{"compound": "WN", "space_group": "Pm-3m", "system": "C bound to the N vacancy, C next to 4 W", "method": "DFT (r2SCAN)", "minimum C-W distance [Å]": 2.05, "off-center displacement of C from the vacancy at the nearest ideal N site [Å]": 0.00}